Computed values

formula & symmetry & theory & remark & result \\
\hline
Cu₃CdSeI₃ & P-3m1 & r2SCAN+D4 & - & minimum splitting between the top two valence bands near the VBM 0.00 eV; lowest hole effective mass in any crystal direction 2.43 m_e; splitting between the top two valence bands at the VBM 0.00 eV; avg. intralayer electron eff. mass 0.25 m_e \\
KSeO₂F & P2₁/m & hybrid DFT (HSE06) & without LO-TO splitting & ω_max(Γ) 936 cm-1 \\